Calculations on K₃TeO₄F (space group P-43m) with r²SCAN yield a net spin moment of 0.0 μ_B/atom.
Calculations on Li2RhIr (space group Pnma) with r²SCAN+rVV10 yield a net spin moment of 0.0 μ_B/atom.
With r²SCAN+rVV10, we obtain for SnCr₂S₄ (space group P2/m) a net spin moment of 0.9 μ_B/atom.
With GGA-PBE, we obtain for K₂GeI₄ (space group Pba2) a net spin moment of 0.0 μ_B/atom.
With r²SCAN, we obtain for Li₅O₂F₃ (space group P-1) a net spin moment of 0.0 μ_B/atom.
With HSE06, we obtain for ScSrSiH (space group P-6m2) a net spin moment of 0.0 μ_B/atom.
With r²SCAN+rVV10, we obtain for Ac₃La₃B₂N₇ (space group Cm) a net spin moment of 0.0 μ_B/atom.
Calculations on Ruddlesden–Popper NiK₂F₄ with r²SCAN+U yield a net spin moment of 0.0 μ_B/atom.